Computed values

Au3Cu5Sn8 (P-3m1, #164) / DFT (LDA) / mean density of states in a window of roughly ±0.4 eV centred on EF 0.348 states/eV per atom
TiS (P63/mmc), Se substituting for S, 4.17% Se / DFT (PBEsol) / mean density of states in a window of roughly ±0.4 eV centred on EF 0.561 states/eV per atom
HfZrTi4N6 (P3m1, #156) / r2SCAN+SOC / mean density of states in a window of roughly ±0.4 eV centred on EF 0.393 states/eV per atom
ScPtNiSn (F-43m, #216), neutral Sn-on-Pt antisite defect (Sn_Pt), simulation box of 32 atoms / DFT (r2SCAN) / mean density of states in a window of roughly ±0.4 eV centred on EF 0.476 states/eV per atom
Fe2Pd5Au (Pbam), neutral Pd-on-Fe antisite, 32-atom cell / MS0 / mean density of states in a window of roughly ±0.4 eV centred on EF 0.726 states/eV per atom / spin polarization ratio near the Fermi energy -40.84 % / total magnetic moment per cell 30.71 μ_B / largest atomic spin magnetic moment 3.495 μ_B
Ba3Sr3Ir3Al2Ga (Cm, #8) / SG4 / mean density of states in a window of roughly ±0.4 eV centred on EF 0.828 states/eV per atom / enthalpy of mixing ΔH_mix from the R3m end members BaSrIrGa and BaSrIrAl -1.109 meV atom⁻¹
La2Pt4Ga3Si (C222, #21), Ge replacing Ga (Ge_Ga) (5-fold site), 1/9 substitution / DFT (r2SCAN) / mean density of states in a window of roughly ±0.4 eV centred on EF 0.492 states/eV per atom
RhAg2F8 (C2/m, #12) / AM05 / mean density of states in a window of roughly ±0.4 eV centred on EF 0.663 states/eV per atom / spin polarization ratio near the Fermi energy -29.62 % / largest atomic spin magnetic moment 0.844 μ_B
PdGa4Al (I4/mcm, #140), neutral Pd-on-Ga antisite defect (Pd_Ga), simulation box of 24 atoms / hybrid DFT (HSE06) / mean density of states in a window of roughly ±0.4 eV centred on EF 0.275 states/eV per atom
Y3Au2Ag (P4/mmm), neutral Y vacancy (14-fold site), 24-atom cell / DFT (PBEsol) / mean density of states in a window of roughly ±0.4 eV centred on EF 0.749 states/eV per atom
Ta2MoSe4Te2 (P3m1, #156), neutral Ta-on-Mo antisite defect (Ta_Mo), simulation box of 36 atoms / r2SCAN+rVV10 (remark: doubtful: the cells may differ in a second way, such as a distortion that only some of them made, so their differences needn't come from the stated change) / mean density of states in a window of roughly ±0.4 eV centred on EF 0.533 states/eV per atom
Ta4AuC3 (P63/mmc, #194), B replacing C (B_C) (site 2 of 2), doped with 5.56% boron / vdW-DF2 / mean density of states in a window of roughly ±0.4 eV centred on EF 0.389 states/eV per atom
Rh2Pd13 (P-1, #2), Ag replacing Rh (Ag_Rh), 1/4 substitution / hybrid DFT (HSE06) / mean density of states in a window of roughly ±0.4 eV centred on EF 0.623 states/eV per atom / spin polarization ratio near the Fermi energy -69.44 %
Ni8SnAs2 (P-1, #2) / hybrid DFT (HSE06) / mean density of states in a window of roughly ±0.4 eV centred on EF 0.381 states/eV per atom
Zr4V2C3N3 (P3m1, #156) / TM / mean density of states in a window of roughly ±0.4 eV centred on EF 0.417 states/eV per atom / spin polarization ratio near the Fermi energy 23.70 % / largest atomic spin magnetic moment 1.440 μ_B
TaNbC2 (R3m, #160), S replacing C (S_C) (site 5 of 8), doped with 4.17% sulfur / vdW-DF3-opt2 / mean density of states in a window of roughly ±0.4 eV centred on EF 0.348 states/eV per atom
HfTa2N (P4/nmm, #129), Zr replacing Hf (Zr_Hf), 1/8 substitution / r2SCAN+SOC / mean density of states in a window of roughly ±0.4 eV centred on EF 0.628 states/eV per atom
Ti3InS6 (R-3, #148), neutral Ti vacancy (V_Ti) (site 1 of 2), simulation box of 40 atoms / r2SCAN+D3(BJ) (remark: doubtful: it relaxed to a cell whose proportions differ from the given one's by over 8%) / mean density of states in a window of roughly ±0.4 eV centred on EF 0.406 states/eV per atom
AgCuGa (P-6m2, #187), neutral B in an interstitial position (B_i), simulation box of 36 atoms / DFT (r2SCAN) / mean density of states in a window of roughly ±0.4 eV centred on EF 0.271 states/eV per atom
D019 WCo3, Pb replacing W (Pb_W), 1/6 substitution / DFT (PBEsol) / mean density of states in a window of roughly ±0.4 eV centred on EF 0.997 states/eV per atom / spin polarization ratio near the Fermi energy -3.19 % / total magnetic moment per cell 2.097 μ_B / largest atomic spin magnetic moment 0.171 μ_B
NbWAlC (P-3m1), neutral Al-on-C antisite (next to 6 W), 32-atom cell / MS1 / mean density of states in a window of roughly ±0.4 eV centred on EF 0.383 states/eV per atom
BaPt2P2 (I4/mmm, #139) / DFT (r2SCAN) / mean density of states in a window of roughly ±0.4 eV centred on EF 0.414 states/eV per atom
Mg3ZrIr4 (P4/mmm, #123), neutral Mg-on-Ir antisite defect (Mg_Ir), simulation box of 32 atoms / r2SCAN+SOC / mean density of states in a window of roughly ±0.4 eV centred on EF 0.329 states/eV per atom
Ca3Ir2B (C2/c) / r2SCAN+SOC / mean density of states in a window of roughly ±0.4 eV centred on EF 0.442 states/eV per atom
MoCoNi2Si5 (I-4m2, #119) / AM05 / mean density of states in a window of roughly ±0.4 eV centred on EF 0.457 states/eV per atom
Sr2Ag3ZnAl4 (C222, #21), Mg replacing Ag (Mg_Ag) (4-fold site), 1/9 substitution / WC / mean density of states in a window of roughly ±0.4 eV centred on EF 0.473 states/eV per atom
Na (Im-3m), Cd substituting for Na, 1 in 32 / DFT (PBEsol) / mean density of states in a window of roughly ±0.4 eV centred on EF 0.482 states/eV per atom
Pd2AgZn (P4/mmm, #123), neutral Ag vacancy (V_Ag), simulation box of 32 atoms / DFT (r2SCAN) / mean density of states in a window of roughly ±0.4 eV centred on EF 0.239 states/eV per atom
WMoGe4 (Cmmm, #65), neutral Mo vacancy (V_Mo), simulation box of 36 atoms / DFT (r2SCAN) / mean density of states in a window of roughly ±0.4 eV centred on EF 0.187 states/eV per atom
TaSiTe (P4/nmm, #129), neutral Si vacancy (V_Si), simulation box of 24 atoms / DFT (LDA) / mean density of states in a window of roughly ±0.4 eV centred on EF 0.517 states/eV per atom
Ca2Pt3AlGe4 (P-4m2, #115), neutral H in an interstitial position (H_i), simulation box of 30 atoms / DFT (PBEsol) / mean density of states in a window of roughly ±0.4 eV centred on EF 0.369 states/eV per atom
La8Sn5Te (I-4, #82) / DFT (r2SCAN) / mean density of states in a window of roughly ±0.4 eV centred on EF 0.755 states/eV per atom